1. La₃Cu₂Zn(110) [#123], film thickness 5.1 Å: HSE06 hybrid DFT theoretical band gap E_g 0.00 eV